First-principles data

According to scalar-relativistic ωB97M-V, an isolated neutral K–Kr atom pair (unrestricted formalism, lowest electronic state obtained) (remark: unlike r2SCAN's) has a net number of unpaired spins at a separation of 1.1 Å of 1.

According to scalar-relativistic PBE0, an isolated neutral Sc–W atom pair (unrestricted formalism, lowest electronic state obtained) (remark: unlike r2SCAN's) has a net number of unpaired spins at a separation of 1.6 Å of 3.

At the scalar-relativistic r2SCAN level, an isolated neutral Ar–Tc atom pair (unrestricted formalism, lowest electronic state obtained) shows a net number of unpaired spins at a separation of 0.25 Å of 3, a net number of unpaired spins at a separation of 0.3 Å of 5, a net number of unpaired spins at a separation of 0.35 Å of 3, a net number of unpaired spins at a separation of 0.4 Å of 3, a net number of unpaired spins at a separation of 0.45 Å of 1 and a net number of unpaired spins at a separation of 0.5 Å of 1.

According to scalar-relativistic MP2, an isolated pair of neutral Tc and Os atoms (lowest electronic state found, spin-unrestricted) (remark: unlike r2SCAN's) has a net number of unpaired spins at a separation of 0.35 Å of 3.